{"compound": "[WO₂(H₃SiO₄)(OH)(H₂O)₂](aq)", "system": "distorted octahedral, singlet, ligand bound by 1 O, protonated at O ×3; ligand, in any protonation state: silicate", "method": "B3LYP-D4/C-PCM with no outer waters", "O–H bond length of the H with the most positive partial charge [Å]": 0.971, "zero-point energy (ZPE) [kJ/mol]": 306.7, "W coordination number": 6}
{"compound": "GaAs (F-43m) with O on 1.56% of the As sites (3.4×10²⁰ cm⁻³)", "system": "periodic array of neutral dopants, at the undoped r2SCAN lattice, no spin-orbit coupling", "method": "TASK on r²SCAN geometries", "remark": "not checked against measurements; one dopant per cell can't show mixed charge states", "free carriers per dopant in the host bands": 0.00}
{"compound": "hydrogenated amorphous silicon nitride (SiN:H) with 20% H (modelled as Si44N62H26)", "system": "reaction Si-H + CH3OH → Si-OCH3 + H2 of one molecule with one Si-H bond, at the bond with the lowest transition state found", "method": "PBE0-D3(BJ) on r²SCAN+rVV10 geometries", "remark": "barely checked against measurements; the glass is a bond-switching model; probably about 0.2 eV too low, to judge by coupled cluster on molecules", "E_act with respect to the molecule's most favorable state next to the bond [eV]": 1.56}
{"compound": "reaction 1/2 [NiCl2]2(g) + 5/6 Si3H8(g) → NiSi2(s) + 1/2 SiCl4(g) + 10/3 H2(g)", "method": "optB88-vdW//rev-vdW-DF2", "remark": "this method missed its lab check, putting depositions too far uphill", "electronic contribution to the reaction energy [eV]": -3.65, "Gibbs free energy change at 200 °C for gaseous reactants and products each at 1 bar [eV]": -4.65, "Gibbs free energy change at 300 °C for gaseous reactants and products each at 1 bar [eV]": -4.82, "Gibbs free energy change at 400 °C for gaseous reactants and products each at 1 bar [eV]": -5.01}
{"compound": "Fd-3m Si_(1−x)N_x with x = 0.781% (3.9×10²⁰ substitutional N atoms per cm³)", "system": "periodic array of neutral dopants, at the undoped r2SCAN lattice, site symmetry 3m, no spin-orbit coupling", "method": "LAK on r²SCAN geometries", "remark": "not checked against measurements; another form is close in energy, and other methods may prefer it", "computed average majority-spin in-gap impurity band energy relative to the VBM [eV]": 0.06, "computed E_bottom(in-gap impurity band, majority spin) − EV [eV]": 0.02, "computed majority-spin in-gap impurity band maximum above the valence band edge [eV]": 0.10, "in-gap impurity band filling (majority spin) [%]": 100, "N site-projected character of the majority-spin impurity band (IB) within the bandgap [%]": 11, "proportion of the impurity-induced majority-spin gap states on the nitrogen atom's nearest neighbours [%]": 35}
{"compound": "unsupported (101) slab of rutile TiO₂ (space group P42/mnm) containing 6 cation layers", "system": "2×1 cell, with 2 × (O replaced by 2 F) on each face per 50 Å² cell", "method": "one-shot HSE06 on r²SCAN+rVV10 orbitals and geometries", "remark": "not checked against measurements; one-shot gaps come out too wide in this compound; the k-mesh can miss a band edge", "mean electron affinity of the two faces [eV]": 4.93, "computed band gap (counting any surface states) [eV]": 4.0}
{"compound": "bare (100) face of TiN", "system": "tricarbonyl(trimethylenemethane)ruthenium adsorbed on a full inhibitor layer of 1,2,4-triazole (bound by triazole → C2H2N3* + ½ H2; 5.6 per nm²), 1.78 nm² cell", "method": "r²SCAN+rVV10", "remark": "not checked against measurements", "molecular adsorption energy (negative if bound) [eV]": -0.65}
{"compound": "amorphous phase of In-Ga-Zn-O with 1:2:1 cation stoichiometry", "system": "Ga atom (with a share of the trapped electrons; neighbours O at 1.84, 1.84 and 1.89 Å; nearest metal In at 2.59 Å; 1.61 Å from the defect) at an O vacancy (charge 0; the missing O was bonded to 1 In, 1 Ga and 1 Zn; nearest metals Ga at 1.6 Å, Zn at 1.8 Å, In at 2.0 Å, Zn at 3.4 Å and Ga at 3.5 Å)", "method": "HSE06 on r²SCAN geometries", "remark": "such values missed their lab check; a learned potential made the glass", "⁷¹Ga C_Q [MHz]": 12.1, "EFG tensor asymmetry": 0.56}